DFT results

We ran r2SCAN+rVV10 on IrSb$_2$O$_5$ in Cc and found that its formation energy from the elements is -1.26 eV/atom.
We ran DFT (r2SCAN) on Y$_4$O$_5$ in C2 and found that its formation energy from the elements is -3.53 eV/atom.
When Cu$_3$FeGaRh$_3$O$_9$ in P3m1 is calculated with hybrid DFT (HSE06), the formation energy from the elements is -1.09 eV/atom.
We ran DFT (r2SCAN) on Pd$_2$Al$_3$O$_7$ in P3 and found that its formation energy from the elements is -2.17 eV/atom.
When Cu3AlO6 in Pmma is calculated with DFT (r2SCAN), the formation energy from the elements is -1.23 eV/atom.
When Mo$_9$Si in P$\bar{1}$ is calculated with DFT (r2SCAN), the formation energy from the elements is -0.05 eV/atom.
As measured, SnCl2 (Pnma) has a formation enthalpy of -325 kJ/mol (298 K). We ran DFT (r2SCAN) on tin(II) chloride in Fm$\bar{3}$m and found that its formation energy from the elements is -1.07 eV/atom.
We ran r2SCAN+rVV10 on Mn$_3$GeTe in P4/nmm and found that its formation energy from the elements is -0.30 eV/atom.
When BiGaTiS$_5$ in P$\bar{1}$ is calculated with r2SCAN+rVV10, the formation energy from the elements is -0.91 eV/atom.
We ran r2SCAN+rVV10 on Sc2SnO5 in Cc and found that its formation energy from the elements is -3.12 eV/atom.
When Ba2MnTaO6 in I4/mmm is calculated with hybrid DFT (HSE06), the formation energy from the elements is -2.83 eV/atom.
We ran r2SCAN+rVV10 on ScMg3TiSb4 in Pmn21 and found that its formation energy from the elements is -0.51 eV/atom.
When Sc4SiS3 in I4/mmm is calculated with DFT (r2SCAN), the formation energy from the elements is -1.82 eV/atom.
When BaPd$_3$Si$_5$ in C2/m is calculated with DFT (r2SCAN), the formation energy from the elements is -0.51 eV/atom.
Measurements on HgCl (I4/mmm) find a formation enthalpy of -265.4 kJ/mol for Hg2Cl2 (298 K). We ran DFT (r2SCAN) on HgCl in I4/mmm and found that its formation energy from the elements is -0.71 eV/atom.
When Sr$_3$NiO$_5$ in Pnnm is calculated with r2SCAN+U, the formation energy from the elements is -2.37 eV/atom.
When Mg$_3$AgSb$_3$ in P3m1 is calculated with r2SCAN+rVV10, the formation energy from the elements is -0.31 eV/atom.
We ran DFT (r2SCAN) on ordered In$_{0.6}$Al$_{0.4}$N in P2$_1$ and found that its formation energy from the elements is -0.70 eV/atom.
When Mg$_4$Co$_2$Pd$_5$Sb$_4$ in P$\bar{4}$2m is calculated with DFT (r2SCAN), the formation energy from the elements is -0.43 eV/atom.
When Hf$_2$Mo$_2$C$_3$ in C2/m is calculated with DFT (r2SCAN), the formation energy from the elements is -0.63 eV/atom.
When LiGeTe$_2$ in P2/m is calculated with r2SCAN+rVV10, the formation energy from the elements is -0.46 eV/atom.
We ran DFT (r2SCAN) on NaWSi$_2$ in P4/nmm and found that its formation energy from the elements is -0.20 eV/atom.
We ran r2SCAN+rVV10 on NiRh$_2$Sb$_3$ in R$\bar{3}$c and found that its formation energy from the elements is -0.43 eV/atom.
When WMo2Ni3Si3 in Pnma is calculated with DFT (r2SCAN), the formation energy from the elements is -0.44 eV/atom.